trigonal MgHgZnS3(11-20) surface in P3m1, 4.0 Å slab; GGA-PBEsol; surface energy 0.29 J/m2
BaHgO2 in R-3m, (11-20) surface, 4.2 Å film; GGA-PBE; surface energy 0.30 J/m2